| compound | space group | system | theory | remark | highest stable charge [e] |
|---|---|---|---|---|---|
| cubic SrTiO3 | Pm-3m, #221 | cadmium at the strontium position (CdSr) | HSE06 | the carriers may be the host's own; a charge may not be stable | 2 |
| ordered In0.25Al0.75P | P-43m, #215 | chlorine interstitial (Cl_i), ordered phase of the alloy | DD-RSH-CAM | a lower state may be missing; the guest may have taken a host atom's site; a charge may not be stable; a further charge may be stable; this method missed its lab check | 3 |